{"formula": "α-cristobalite SiO2(101) with 4.9 F per nm²", "case": "etch step (*O)3SiF + HF(g) + NH3(g) → (*O)2SiF2 + *OH + NH3(g) (HF breaking the Si-O back bond, with NH3 as the proton's relay), 1.63 nm² cell", "xc": "r2SCAN+rVV10", "remark": "this method missed its lab check on barriers; a higher saddle may lie on the way; the saddle covers only a later part of the step; the saddle covers only part of the step", "reverse barrier (from the adsorbed products) [eV]": 0.49}